Computed values

When LaY<sub>2</sub>Cu<sub>2</sub>Al<sub>7</sub> [R-3m, #166] is calculated with r²SCAN, the average interband ε₂ between 800 and 2500 nm is 29.